Formula & Symmetry & Functional & Remark & Photon energy at which the direct absorption coefficient reaches 1 μm⁻¹ [eV] & Calculated excess of the optical onset over the energy gap [eV] & Photon energy at which the direct absorption coefficient reaches 10 μm⁻¹ [eV] & Coefficient of direct absorption for 589 nm light [per μm] & Limiting efficiency of a 0.5-micrometre-thick solar cell based on the direct absorption spectrum [%] \\
\hline
NaYZnSe3 & P2_1/m & r²SCAN+rVV10 shifted to the HSE06 gap & - & 3.32 & 0.50 & 3.66 & 0.00 & 2.1 \\
CsPbMoF6 & Imma & r²SCAN+U shifted to the HSE06 gap & - & 4.24 & 1.02 & 5.53 & 0.00 & 0.2 \\
LiSbO2 & P21/c & r²SCAN+rVV10 shifted to the HSE06 gap & - & 4.34 & 0.17 & 4.43 & 0.00 & 0.0 \\
Cs3RbCd2H8 & P-3m1 & r²SCAN shifted to the HSE06 gap & - & 4.77 & 0.26 & 4.94 & 0.00 & 0.0 \\
C16H10F4O2S2 & C2/c & r²SCAN+rVV10 shifted to the HSE06 gap & - & 3.55 & 0.02 & 3.72 & 0.00 & 1.1 \\
ordered Hg0.5Zn0.5O & Pna2_1 & r²SCAN shifted to the HSE06 gap & - & 2.93 & 0.28 & 3.48 & 0.00 & 4.8 \\
demicheleite-(Br) (BiSBr) & Pnma & r²SCAN+rVV10 shifted to the HSE06 gap & - & 2.83 & 0.16 & 3.34 & 0.00 & 6.1 \\
Cs2KMg2H7 & I4/mmm & r²SCAN shifted to the HSE06 gap & - & 4.27 & 0.05 & 5.07 & 0.00 & 0.0 \\
KCN & Cc & r²SCAN shifted to the HSE06 gap & - & 7.07 & 0.27 & 7.74 & 0.00 & 0.0 \\
C40H32N2O2 & C2 & r²SCAN+rVV10 shifted to the HSE06 gap & - & 2.90 & 0.04 & 3.83 & 0.00 & 2.8 \\
HoTaO4 & C2/c & r²SCAN shifted to the HSE06 gap & 4f levels left out & 6.03 & 0.28 & 6.27 & 0.00 & 0.0 \\
CaNb2O6 & Pbam & r²SCAN shifted to the HSE06 gap & - & 4.81 & 0.65 & 5.00 & 0.00 & 0.0 \\
AgCu2F5 & Cmcm & r²SCAN shifted to the HSE06 gap & - & 3.20 & 0.06 & 3.72 & 0.00 & 2.3 \\
CsAs4F13 & I-4 & r²SCAN shifted to the HSE06 gap & - & 7.09 & 0.22 & 7.14 & 0.00 & 0.0 \\
RbLi2TeCl & I4mm & r²SCAN+rVV10 shifted to the HSE06 gap & - & 3.34 & 0.29 & 4.72 & 0.00 & 1.7 \\
C28H32CdO9 & C2 & r²SCAN+rVV10 shifted to the HSE06 gap & - & 3.75 & 0.01 & 4.02 & 0.00 & 0.4 \\
MgIn2F4 & I4/mmm & r²SCAN shifted to the HSE06 gap & - & 3.43 & 0.05 & 3.53 & 0.00 & 1.5 \\
Cs3SrGe2Cl9 & P-3m1 & r²SCAN+rVV10 shifted to the HSE06 gap & - & 3.37 & 0.09 & 3.65 & 0.00 & 1.9 \\
Sn(PO4)F & Pnma & r²SCAN shifted to the HSE06 gap & - & 5.87 & 0.90 & 6.73 & 0.00 & 0.0 \\
BaSrAl4O8 & Imm2 & r²SCAN shifted to the HSE06 gap & - & 6.80 & 0.68 & 7.34 & 0.00 & 0.0 \\
NaCaMnBr5 & C2/c & r²SCAN+U+rVV10 shifted to the HSE06 gap & - & 5.10 & 0.13 & 5.54 & 0.00 & 0.0 \\
AgMoO2(AsO4) & P212121 & r²SCAN shifted to the HSE06 gap & - & 3.46 & 0.09 & 3.63 & 0.00 & 1.4 \\
LaBiCl6 & C2/m & r²SCAN+rVV10 shifted to the HSE06 gap & - & 4.71 & 0.01 & 4.77 & 0.00 & 0.0 \\
NaAlNb(PO4)3 & R3c & r²SCAN shifted to the HSE06 gap & - & 4.54 & 0.22 & 4.87 & 0.00 & 0.0 \\